{"formula": "Sr3Pd2Au3", "sg": "Cmcm", "xc": "DFT-r2SCAN", "density of states at the Fermi level with spin-orbit coupling [per eV per atom]": 0.35}
{"formula": "HfIn2Mg", "sg": "P4/mmm", "xc": "DFT-r2SCAN", "density of states at the Fermi level with spin-orbit coupling [per eV per atom]": 0.44}
{"formula": "Au2BaMg4", "sg": "P4_2/mnm", "xc": "DFT-r2SCAN", "density of states at the Fermi level with spin-orbit coupling [per eV per atom]": 0.44}
{"formula": "Ga5IrU", "sg": "P4/mmm", "xc": "DFT-r2SCAN", "density of states at the Fermi level with spin-orbit coupling [per eV per atom]": 0.15}
{"formula": "Mo6Nb2W", "sg": "C2/m", "xc": "DFT-r2SCAN", "density of states at the Fermi level with spin-orbit coupling [per eV per atom]": 0.48}
{"formula": "YZr6Sn4", "sg": "R-3m", "xc": "DFT-r2SCAN", "density of states at the Fermi level with spin-orbit coupling [per eV per atom]": 0.83}
{"formula": "Sc4GaBiO", "sg": "Cmcm", "xc": "DFT-r2SCAN", "density of states at the Fermi level with spin-orbit coupling [per eV per atom]": 0.56}
{"formula": "IrVZr", "sg": "Imma", "xc": "DFT-r2SCAN", "density of states at the Fermi level with spin-orbit coupling [per eV per atom]": 0.62, "cohesive energy E_c including the spin-orbit interaction [eV per atom]": 6.29}
{"formula": "AgAu5Ga2", "sg": "Immm", "xc": "DFT-r2SCAN", "density of states at the Fermi level with spin-orbit coupling [per eV per atom]": 0.31}
{"formula": "La6SbSe5", "sg": "C2/m", "xc": "r2SCAN+rVV10", "density of states at the Fermi level with spin-orbit coupling [per eV per atom]": 0.53}
{"formula": "Ru4ScSn6", "sg": "I-42m", "xc": "DFT-r2SCAN", "density of states at the Fermi level with spin-orbit coupling [per eV per atom]": 0.66}
{"formula": "Pd3Sb2Y", "sg": "C2/m", "xc": "DFT-r2SCAN", "density of states at the Fermi level with spin-orbit coupling [per eV per atom]": 0.35}
{"formula": "CuPt3Zn4", "sg": "I4/mmm", "xc": "DFT-r2SCAN", "density of states at the Fermi level with spin-orbit coupling [per eV per atom]": 0.24, "cohesive energy E_c including the spin-orbit interaction [eV per atom]": 3.64}
{"formula": "Au4Ba3Mg2Zn2", "sg": "P-3m1", "xc": "DFT-r2SCAN", "density of states at the Fermi level with spin-orbit coupling [per eV per atom]": 0.54}
{"formula": "RbPtBi", "sg": "C2/m", "xc": "r2SCAN+rVV10", "density of states at the Fermi level with spin-orbit coupling [per eV per atom]": 0.42}
{"formula": "In2LaSnTe4", "sg": "P2/m", "xc": "r2SCAN+rVV10", "density of states at the Fermi level with spin-orbit coupling [per eV per atom]": 0.50}
{"formula": "NbPd14Au", "sg": "P4/mmm", "xc": "DFT-r2SCAN", "density of states at the Fermi level with spin-orbit coupling [per eV per atom]": 0.83}
{"formula": "Co2Gd2I", "sg": "P-6m2", "xc": "DFT-r2SCAN", "density of states at the Fermi level with spin-orbit coupling [per eV per atom]": 1.16}
{"formula": "AgAuLaSn", "sg": "F-43m", "xc": "DFT-r2SCAN", "density of states at the Fermi level with spin-orbit coupling [per eV per atom]": 0.41}
{"formula": "Ag2Sn2Te3", "sg": "P2_1/c", "xc": "r2SCAN+rVV10", "density of states at the Fermi level with spin-orbit coupling [per eV per atom]": 0.06}
{"formula": "GaHf4Se8", "sg": "R-3m", "xc": "r2SCAN+rVV10", "density of states at the Fermi level with spin-orbit coupling [per eV per atom]": 0.31}
{"formula": "Au2GdTh", "sg": "Pmn2_1", "xc": "DFT-r2SCAN", "density of states at the Fermi level with spin-orbit coupling [per eV per atom]": 0.82}
{"formula": "Cu2F9Rb3Tl", "sg": "P-3m1", "xc": "DFT-r2SCAN", "density of states at the Fermi level with spin-orbit coupling [per eV per atom]": 0.13}
{"formula": "BiInPt2", "sg": "P-6m2", "xc": "DFT-r2SCAN", "density of states at the Fermi level with spin-orbit coupling [per eV per atom]": 0.46}
{"formula": "MoS2SeTeW", "sg": "P3m1", "xc": "r2SCAN+rVV10", "density of states at the Fermi level with spin-orbit coupling [per eV per atom]": 0.07}
{"formula": "rocksalt plutonium monoantimonide", "xc": "r2SCAN+rVV10", "density of states at the Fermi level with spin-orbit coupling [per eV per atom]": 2.41}
{"formula": "RbAm(NH2)3", "sg": "C2/c", "xc": "DFT-r2SCAN", "density of states at the Fermi level with spin-orbit coupling [per eV per atom]": 0.23}
{"formula": "Mn5Sb2", "sg": "Ibam", "xc": "DFT-r2SCAN", "density of states at the Fermi level with spin-orbit coupling [per eV per atom]": 0.41}
{"formula": "AgAu2Pd6", "sg": "C2/m", "xc": "DFT-r2SCAN", "density of states at the Fermi level with spin-orbit coupling [per eV per atom]": 0.97}
{"formula": "I12NbRb6", "sg": "R-3", "xc": "r2SCAN+rVV10", "density of states at the Fermi level with spin-orbit coupling [per eV per atom]": 0.78}
{"formula": "Ba2FeSnO6", "sg": "Fm-3m", "xc": "r2SCAN+U", "density of states at the Fermi level with spin-orbit coupling [per eV per atom]": 0.20}
{"formula": "Cu7AgAu4", "sg": "C2/m", "xc": "DFT-r2SCAN", "density of states at the Fermi level with spin-orbit coupling [per eV per atom]": 0.26}